Calculated properties

compound & symmetry & system & functional & remark & result \\
\hline
wurtzite zinc(II) oxide & P63mc, hexagonal & gallium-sodium pair (Ga(Zn)–Na(Zn)) & r2SCAN meta-GGA & a level of Na_Zn may be missing & pair binding energy for (Ga(Zn)-Na(Zn))× formed from Ga(Zn)• + Na(Zn)′ (energy cost of separating the pair) 0.54 eV \\
monoclinic HfO2 & P21/c & Lu on Hf's site next to N on O's site & HSE06 hybrid DFT & the host may rearrange around Lu_Hf–N_O(+2); the host may rearrange around N_O(+3) & pair binding energy for (Lu(Hf)-N(O))•• formed from Lu(Hf)′ + N(O)••• (energy cost of separating the pair) 1.03 eV \\
BN (boron nitride) & F-43m, cubic & carbon-sulfur pair (C(B)–S(N)) & PBE0 & C_B–S_N(0) can rearrange into a lower defect; C_B–S_N can rearrange into a lower defect & pair binding energy for (C(B)-S(N))× formed from C(B)′ + S(N)• (energy cost of separating the pair) 1.54 eV \\
w-aluminum nitride & - & gallium-yttrium pair (Ga(Al)–Y(Al)) & r2SCAN meta-GGA & - & pair binding energy for (Ga(Al)-Y(Al))• formed from Ga(Al)× + Y(Al)• (energy cost of separating the pair) 0.01 eV; pair binding energy for (Ga(Al)-Y(Al))× formed from Ga(Al)× + Y(Al)× (energy cost of separating the pair) -0.01 eV \\